Calculated properties

ordered Rb1.5K0.5InBr3 (#12); r2SCAN+rVV10 shifted to the HSE06 gap; direct optical absorption onset E_onset at 1 μm⁻¹: 3.81 eV; calculated energy difference ΔE (absorption onset minus band gap): 0.17 eV; direct optical absorption onset E_onset at 10 μm⁻¹: 4.23 eV; absorption coefficient at 589 nm from direct transitions: 0.00 per μm; η_max of an ideal 0.5 μm thick solar cell (direct transitions only): 0.3 %
Mg3Au12In (#123); r2SCAN; Au 5d partial density of states at the Fermi level per eV per Au atom: 0.085; In 5s partial density of states at the Fermi level per eV per In atom: 0.14; In 5p partial density of states at the Fermi level per eV per In atom: 0.44
CoRhGe2 (Pmc21); r2SCAN; Co 3d partial density of states at the Fermi level per eV per Co atom: 0.29; Rh 4d partial density of states at the Fermi level per eV per Rh atom: 0.42; Ge 4s partial density of states at the Fermi level per eV per Ge atom: 0.016; Ge 4p partial density of states at the Fermi level per eV per Ge atom: 0.094
Rh2TaIn (#123); r2SCAN; electric field gradient V_zz at In: -3.86 ×10²¹ V/m²; In-site field-gradient asymmetry parameter: 0.00; absolute value of eQV_zz/h at the indium nucleus: 72.1 MHz; highest-frequency In NQR line: 12.0 MHz
FrAmF6 (#148); r2SCAN; cell volume per atom: 20.0 Å3/atom
SrMgNi2In4 (#38); r2SCAN; ε″ (interband, 3 eV): 15; ε″ (interband, 5 eV): 5.2
Cs2MnSe2 (#72); r2SCAN+rVV10; elastic stiffness C11: 31.8 GPa; elastic stiffness C12: 16.8 GPa; elastic stiffness C13: 14.5 GPa; elastic stiffness C22: 39.7 GPa; elastic stiffness C23: 8.6 GPa; elastic stiffness C33: 50.2 GPa
Rh12Ir3Pt (P4/mmm); r2SCAN; B_0: 300 GPa
Tl2PbI4 (C2/m); r2SCAN+rVV10; NN Pb–I separation: 3.19 Å; NN Tl–I separation: 3.51 Å
NaCu2TeCl8 (P-1); r2SCAN+U+rVV10; absolute local spin moment on Cu including SOC: 0.32 Bohr magnetons; total spin magnetization with SOC: 0.99 μB per formula unit
Rb3TeF (#221); r2SCAN+rVV10; electron DOS effective mass: 0.27 m_0; effective density of states for electrons at room temperature: 3.6e+18 cm⁻³; spacing of the two lowest CBs: 0.50 eV; hole effective mass: 1.3 m_0; hole DOS mass m_dh: 2.7 m_0; valence band effective density of states N_v at room temperature: 1.1e+20 cm⁻³
Y4Te3Se4 (#12); r2SCAN+rVV10; E_f: -1.83 eV per atom
LaCu2Al10 (Fmmm); r2SCAN; E_f: -0.22 eV per atom
La3Pd2Zn2Si4 (#71); r2SCAN; CIE L*: 73; colour parameter a*: -2; CIELAB b*: 2; C* value in CIELAB color space: 3
C4H5N3S (P-1); r2SCAN+rVV10; hole effective mass along a direction 6° from [11−1]: 3.6 m_0; hole effective mass along a direction 18° from [1−11]: 5.6 m_0; hole effective mass along a direction 6° from [011]: 11 m_0
MgAg5 (#38); r2SCAN; reflectance (λ = 450 nm): 83 %; reflectance (λ = 550 nm): 91 %; reflectance (λ = 633 nm): 91 %; reflectance (λ = 650 nm): 91 %
Ba3Fe2WO9 (#164); r2SCAN+U; number of electrons in occupied 2p states per O atom: 5.2; occupied O 2p band center relative to the valence band maximum: -2.03 eV
CsBaLaCl6 (#163); r2SCAN + SOC; spin splitting of the valence band: 0.00 meV; linear spin-splitting coefficient for holes: 0.00 eV Å; CB spin splitting: 0.00 meV; k-linear conduction-band spin-splitting coefficient: 0.00 eV Å
MnCoAl2 (#123); r2SCAN; real part of the dielectric constant at a wavelength of 633 nm: 1.1; imaginary dielectric function ε_2(633 nm): 14
CaMgNi4 (#216); r2SCAN; B_0: 117 GPa
NaBa3NpO6 (R-3c); r2SCAN; E_f: -2.98 eV per atom
In10SnS14 (Pm); r2SCAN; mean atoms-in-molecules (AIM) basin volume for In: 17.6 Å^3; mean atoms-in-molecules (AIM) basin volume for Sn: 24.9 Å^3; mean atoms-in-molecules (AIM) basin volume for S: 27.9 Å^3
La3CoC4 (#12); r2SCAN; elastic stiffness C46: 13.9 GPa
Mg2Pd5Zn5 (C2/m); r2SCAN; average interband contribution to Im(ε) in the 800–2500 nm range: 39
TiIrSi (#189); r2SCAN; wavelength of the reflectance dip: 450 nm; reflectance at the dip: 45 %
Mg8Ag2Sn (Imm2); r2SCAN; ε″ (interband, 3 eV): 7.8; ε″ (interband, 5 eV): 1.6
MoF6 (#62); r2SCAN+rVV10; electric field gradient V_zz at Mo: 0.35 ×10²¹ V/m²; Mo-site field-gradient asymmetry parameter: 0.19; absolute value of eQV_zz/h at the molybdenum nucleus: 0.184 MHz; highest-frequency Mo NQR line: 0.055 MHz
CaHf(PO4)2 (#12); r2SCAN; NN P–O separation: 1.50 Å; NN Hf–O separation: 2.02 Å; NN Ca–O separation: 2.33 Å
Sc3Ti2TaN6 (#12); r2SCAN; elastic stiffness C11: 506 GPa; elastic stiffness C12: 133 GPa; elastic stiffness C13: 142 GPa; elastic stiffness C22: 507 GPa; elastic stiffness C23: 144 GPa; elastic stiffness C33: 503 GPa
CuZnP (#156); HSE06; calculated band gap: 0.00 eV
PdTeS (C2/m); r2SCAN; bare plasma frequency ω_pl: 4.53 eV; Fermi-surface rms average of v_F: 7.32 ×10⁵ m/s; ρλ: 19.7 ×10⁻¹⁶ Ω m²; lowest plasma frequency ω_p: 1.49 eV; maximum plasma energy ħω_p: 7.44 eV; product of bulk resistivity and mean free path (ρ_0λ) along the optimal axis: 8.05 ×10⁻¹⁶ Ω m²
Mn2RhAu6 (#12); r2SCAN; E_f: -0.20 eV per atom